Computed values

- TiVS4 [P2/m]: DFT-LDA (remark: doubtful) magnetic moment per atom 0.00 Bohr magnetons per atom